{"compound": "the gas-phase dissociation Si(OMe)2(OiPr) → Si(OMe)(OiPr) + OCH3", "method": "r2SCAN-D4//ωB97X-D3(BJ)", "remark": "not checked against measurements", "ΔE_diss(0 K) [eV]": 2.89}
{"compound": "the gas-phase dissociation IrMeF2 → IrF2 + CH3", "method": "B2GP-PLYP-D3(BJ)//ωB97X-D3(BJ)", "remark": "not checked against measurements", "ΔE_diss(0 K) [eV]": 2.53}